{"compound": "MoIrO5", "space_group": "#38", "method": "GGA-PBE", "remark": "doubtful: it includes the strain energy of another functional's geometry", "E_f [eV/atom]": -1.3}
{"compound": "CdY2S4 thiospinel", "system": "-0.5% biaxial strain parallel to (001)", "method": "PET-OMAD-S (machine-learned potential)", "volume per atom [Å^3/atom]": 25}
{"compound": "HfTiO4", "space_group": "P-421m", "system": "+2.4% biaxial strain in the (001) plane", "method": "GGA-PBEsol", "strain energy per atom [meV/atom]": 14.05, "average in-plane normal stress (+ tensile, − compressive) [GPa]": 7.899}
{"compound": "Ti6CN5", "space_group": "#10", "system": "+1.6% biaxial strain parallel to (001)", "method": "GGA-PBE", "calculated band gap [eV]": 0.0}
{"compound": "Ni5Pd3Si8", "space_group": "#8", "method": "GGA-PBE", "minimum first-shell distance around Si [Å]": 2.260, "first-shell Si bond distance (max.) [Å]": 2.784}
{"compound": "HfTa2Nb2N5", "space_group": "I4mm", "system": "-0.8% biaxial strain in the (001) plane", "method": "revTPSS", "remark": "doubtful", "DOS near EF (about ±0.2 eV) [states/eV per atom]": 0.336}
{"compound": "NiPtFeMn", "space_group": "#47", "system": "uniaxially strained by +3% along [100]", "method": "PET-OMat-S (machine-learned potential)", "volume per atom [Å^3/atom]": 13}
{"compound": "Si-XII", "system": "+0.5% biaxial strain parallel to (0001)", "method": "spline MEAM (force field)", "remark": "doubtful: this method may have relaxed the cell to another structure than the given one", "strain energy per atom [meV/atom]": 0.711, "average in-plane normal stress (+ tensile, − compressive) [GPa]": 1.125}